crystal  symmetry  system  functional  result
Al3BN4  P-43m  +1% biaxial strain in the (110) plane, other dimensions held  r²SCAN+D4  strain energy 3.427 meV/atom; mean biaxial stress (tension positive) 5.935 GPa
zincblende indium phosphide  F-43m  +1.2% shear deformation between [110] and [001]  GFN1-xTB (tight binding)  strain energy 0.382 meV/atom; shear component of the stress tensor 0.394 GPa
rock-salt PbTe  Fm-3m  +3.6% uniaxial strain along [111], other dimensions held  PBEsol  strain energy 8.440 meV/atom; uniaxial tensile stress (negative in compression) 2.207 GPa
InAl2P3  P3m1  (0001) plane strained biaxially by +1%  PBEsol  strain energy 2.195 meV/atom; mean biaxial stress (tension positive) 1.629 GPa